Calculated properties

MnFeB8 (No. 10), ε = -3% along [001], all other strain components zero by DFT (PBE) -> total magnetic moment per atom 0.04 Bohr magnetons per atom
pyrophanite (TiMnO3) (No. 148) by DFT (r2SCAN) (remark: not the ground state) -> total magnetic moment per atom 1.00 Bohr magnetons per atom